{"formula": "CrMo2N4Ru", "sg": "P-3m1, #164", "xc": "MACE-MPA-0 (machine-learned potential)", "remark": "doubtful: the cell is unstable against strain in DFT", "Hill-averaged shear modulus GH [GPa]": 143.7, "isotropic Young's modulus in the Voigt–Reuss–Hill (VRH) scheme [GPa]": 376.9, "elastic modulus C11 [GPa]": 514.4, "elastic modulus C12 [GPa]": 232.6, "elastic modulus C13 [GPa]": 216.4, "elastic modulus C33 [GPa]": 663.3}